Simulation summary

When Ag2HgSiTe2Se2 (100) (C2, #5) is calculated with r2SCAN+rVV10, the ionization energy is 4.99 eV.